{"compound": "B20 cobalt monosilicide", "space_group": "No. 198", "method": "r2SCAN", "V/N [Å³ per atom]": 10.5}
{"compound": "P4/nmm NdOCl(001) with a C2/m Gd3BiO3(100) overlayer", "method": "r2SCAN+rVV10", "work per unit area to separate the interface into two free surfaces [J m⁻²]": 0.615, "shortest nearest-neighbour distance across the interface [Å]": 2.86, "interface dipole barrier [eV]": -0.0646}